Calculated properties

DFT (r2SCAN) gives NiCu5 (Cm) an electron occupation of the 3d subshell per nickel atom of 9.0, a band center ε_3d − EF of occupied Ni states of -1.43 eV, an electron occupation of the 3d subshell per copper atom of 9.8 and a band center ε_3d − EF of occupied Cu states of -3.00 eV.
r2SCAN+rVV10 gives BaMnSnS4 (Fdd2) an electron occupation of the 5p subshell per barium atom of 6.0, an occupied Ba 5p band centre relative to the VBM of -12.08 eV, an electron occupation of the 3d subshell per manganese atom of 5.3, an occupied Mn 3d band centre relative to the VBM of -2.24 eV, an electron occupation of the 5s subshell per tin atom of 1.2 and an occupied Sn 5s band centre relative to the VBM of -8.44 eV.
r2SCAN+rVV10 predicts that KLiRuBr6 (P312) has an electron occupation of the 3p subshell per potassium atom of 6.0, an occupied K 3p band centre relative to the VBM of -12.81 eV, an electron occupation of the 4d subshell per ruthenium atom of 6.5, an occupied Ru 4d band centre relative to the VBM of -3.19 eV, an electron occupation of the 4p subshell per bromine atom of 5.4 and an occupied Br 4p band centre relative to the VBM of -2.27 eV.
DFT (r2SCAN) predicts that K2CeW3O12 (R-3m) has an electron occupation of the 5d subshell per tungsten atom of 3.0, an occupied W 5d band centre relative to the VBM of -4.27 eV, an electron occupation of the 2p subshell per oxygen atom of 4.8 and an occupied O 2p band centre relative to the VBM of -2.31 eV.
r2SCAN+rVV10 gives NaTl2InBr4 (P2/m) an electron occupation of the 6s subshell per thallium atom of 1.9, an occupied Tl 6s band centre relative to the VBM of -4.98 eV, an electron occupation of the 6p subshell per thallium atom of 0.8, an electron occupation of the 5s subshell per indium atom of 1.9, an occupied In 5s band centre relative to the VBM of -2.93 eV and an electron occupation of the 5p subshell per indium atom of 0.9.
DFT (r2SCAN) predicts that Ni4IrGa5 (P4/mmm) has an electron occupation of the 3d subshell per nickel atom of 8.9, a band center ε_3d − EF of occupied Ni states of -2.19 eV, an electron occupation of the 5d subshell per iridium atom of 8.1, a band center ε_5d − EF of occupied Ir states of -3.42 eV, an electron occupation of the 4s subshell per gallium atom of 1.0 and a band center ε_4s − EF of occupied Ga states of -8.05 eV.
DFT (r2SCAN) predicts that TbPtGa (Pnma) has an electron occupation of the 4p subshell per gallium atom of 2.3 and a band center ε_4p − EF of occupied Ga states of -2.92 eV.
DFT (r2SCAN) predicts that WC-type hafnium monosulfide has an electron occupation of the 5d subshell per hafnium atom of 3.2, an electron occupation of the 3p subshell per sulfur atom of 4.5 and a band center ε_3p − EF of occupied S states of -5.99 eV.
r2SCAN+rVV10 gives C3H12BiCl3N6S3 (Cc) an electron occupation of the 2p subshell per nitrogen atom of 4.0, an occupied N 2p band centre relative to the VBM of -5.96 eV, an electron occupation of the 1s subshell per hydrogen atom of 0.5, an occupied H 1s band centre relative to the VBM of -8.05 eV, an electron occupation of the 3p subshell per sulfur atom of 4.4 and an occupied S 3p band centre relative to the VBM of -1.69 eV.
DFT (r2SCAN) predicts that NbVMn2 (Fm-3m) has an electron occupation of the 4d subshell per niobium atom of 4.5, a band center ε_4d − EF of occupied Nb states of -2.46 eV, an electron occupation of the 3d subshell per vanadium atom of 3.8, a band center ε_3d − EF of occupied V states of -1.89 eV, an electron occupation of the 3d subshell per manganese atom of 5.8 and a band center ε_3d − EF of occupied Mn states of -2.30 eV.
r2SCAN+rVV10 predicts that C18H18ClNO (P-1) has an electron occupation of the 2p subshell per carbon atom of 2.8, an occupied C 2p band centre relative to the VBM of -4.89 eV, an electron occupation of the 1s subshell per hydrogen atom of 0.7, an occupied H 1s band centre relative to the VBM of -5.69 eV, an electron occupation of the 2p subshell per oxygen atom of 4.7 and an occupied O 2p band centre relative to the VBM of -3.08 eV.
r2SCAN+rVV10 predicts that InGeS3 (P-31m) has an electron occupation of the 5s subshell per indium atom of 0.9, an occupied In 5s band centre relative to the VBM of -5.88 eV, an electron occupation of the 5p subshell per indium atom of 1.5, an electron occupation of the 4s subshell per germanium atom of 1.2, an occupied Ge 4s band centre relative to the VBM of -9.51 eV and an electron occupation of the 4p subshell per germanium atom of 2.3.
r2SCAN+U gives SrCr(AsO4)2 (C2/m) an electron occupation of the 2p subshell per oxygen atom of 5.0 and an occupied O 2p band centre relative to the VBM of -2.66 eV.
DFT (r2SCAN) predicts that Hf2TiPt (P4/mmm) has an electron occupation of the 5d subshell per hafnium atom of 3.0, a band center ε_5d − EF of occupied Hf states of -2.24 eV, an electron occupation of the 3d subshell per titanium atom of 2.9, a band center ε_3d − EF of occupied Ti states of -1.16 eV, an electron occupation of the 5d subshell per platinum atom of 8.9 and a band center ε_5d − EF of occupied Pt states of -4.24 eV.
r2SCAN+rVV10 gives AgNpH2Cl8 (P-1) an electron occupation of the 4d subshell per silver atom of 9.8, an occupied Ag 4d band centre relative to the VBM of -2.08 eV, an electron occupation of the 6d subshell per neptunium atom of 2.4, an electron occupation of the 5f subshell per neptunium atom of 3.8, an occupied Np 5f band centre relative to the VBM of -1.54 eV and an electron occupation of the 1s subshell per hydrogen atom of 0.4.
DFT (r2SCAN) gives Li4Pa3PuS8 (R-3m) an electron occupation of the 6d subshell per protactinium atom of 2.6, an electron occupation of the 5f subshell per protactinium atom of 1.8, an occupied Pa 5f band centre relative to the VBM of -1.41 eV, an electron occupation of the 6d subshell per plutonium atom of 2.1, an electron occupation of the 5f subshell per plutonium atom of 5.5 and an occupied Pu 5f band centre relative to the VBM of -0.92 eV.